Compound, Space group, Case, Functional, Remark, Result
HZO, Pc, "F–Sc defect pair (FO–ScHf), polar orthorhombic phase, Hf and Zr in alternate (001) planes, charge -1, spin 1/2, on the O site with 2 Hf and 1 Zr at a mean 2.11 Å, about C1 symmetry, nucleus: Zr with 7 O at 2.06 to 2.26 Å, 3.52 Å from the atom with the most spin", PBEsol on HSE06 geometries, "hardly checked against measurements for such a metal; the orbital term is left out, and may be large; the isotropic part lacks core polarization", axial ⁹¹Zr hyperfine coupling b (A∥ = a + 2b) 1.58 MHz
bare Ru(0001) slab, -, "C atom (bonded to 3 H and C; one of 6 alike) of intact adsorbed 2,2,6,6-tetramethyl-3,5-heptanedione (enol), at a coverage of 0.63/nm²", RPBE ΔSCF on r2SCAN+rVV10 geometries, "its lab check passed, but had no case like this", "core-level C 1s binding energy (from the Fermi level, calibrated to one measured line) 284.00 eV"
bare copper (111) substrate, -, "band of the C-O stretch of CO bonded to three Cu (one mode per cell) at the reacting site after the step Mo(CO)6 → Mo(CO)5* + CO*, 0.9 nm² per periodic cell", rev-vdW-DF2, the product may have lower forms, mean length of the stretching bonds 1.174 Å
substitutional Pd at a lattice site 0.7 Å below the stepped Mo(321) surface, -, -, RPBE on rescaled rev-vdW-DF2 geometries, the same calculation in rev-vdW-DF2 missed its lab check on pure metals, "substitution energy (Pd taken from solid Pd, Mo returned to solid Mo) -0.21 eV; segregation energy (from the like site 4.0 Å deep, negative if this site is favored) -1.05 eV"
(CH3)2NNH2* → N(CH3)2* + NH2* elementary step on iridium (111) with 3.1 acac ligands per square nanometre, -, "1.61 nm² cell, acac: acetylacetonate", harmonic transition-state theory on r2SCAN+rVV10//rev-vdW-DF2, "the same calculation in rev-vdW-DF2 missed its lab check on clean surfaces' barriers; the layer has a lower arrangement that the search missed; the layer rearranges into a higher form than its reference, and a lower one may exist; the search may have missed a lower arrangement of the layer; any barrier to entering the layer is left out; may be too fast, as any rise to the separated fragments isn't counted", "log10 of the reaction probability per collision from the gas (300 °C, if the layer doesn't block it) -1.5"
Al2SbAs, P-4m2, "B in an interstitial position (B_i), atomically ordered alloy, each species in equilibrium with its pure elemental phase", HSE06, a lower state may be missing; not checked against measurements, formation energy with Fermi level in mid gap 3.66 eV; most stable charge with Fermi level in mid gap 0.00 e; formation energy with Fermi level at valence band top (charge +1) 3.08 eV; formation energy with Fermi level at valence band top (charge 0) 3.66 eV; formation energy with Fermi level at valence band top (charge -1) 4.75 eV
"freestanding ZrO2 membrane with (100) faces and 6 cation layers, derived from the polar oIII polymorph (Pca2_1)", -, "polar axis ∥ c, uncapped, 1×2 cell, Zr-site Sc doping in the surface cation plane, 2 Sc and 1 O vacancy per 51 Å²", r2SCAN on r2SCAN+rVV10 geometries, not checked against measurements; the doped film is only metastable, solution energy (taking up bixbyite Sc2O3 and giving off monoclinic ZrO2) 0.089 eV per Sc; change on doping in the vacuum-level step (face near the dopants minus far face) -0.28 eV
Q³ α-cristobalite SiO2(101) surface (4.9 SiOH nm⁻²), -, "band of the bend of CH bonded to two C and Ru (mixed with the C-C stretch of CH bonded to two C and Ru; the highest in wavenumber of 5 such; 2 modes per cell) at the reacting site before the step O-Ru(C5H5)* + H2O → O-Ru(OH)* + CpH (earlier: RuCp2 binds at O-H and loses Cp as CpH), 1.6 nm² per periodic cell", r2SCAN+rVV10, such values missed their lab check in r2SCAN+rVV10, harmonic wavenumber (intensity-weighted mean) 1414 cm-1; harmonic wavenumber with D in place of H 1293 cm-1